Formula, Case, Method, Remark, ¹⁷O C_Q [MHz], Electric-field-gradient (EFG) asymmetry η
low-density a-InGaZnO4 (ρ = 5.24 g/cm³), "O atom (bonded to 3 In; 3.98 Å from the defect) at an O vacancy holding two H (charge +2; as one H on metal and a hydroxyl; the missing O was bonded to 2 In and 1 Ga; nearest metals Ga at 1.8 Å, In at 2.3 Å, In at 2.4 Å, Ga at 3.2 Å and In at 3.4 Å)", DFT-r2SCAN, such values missed their lab check; a learned potential made the glass, 5.64, 0.47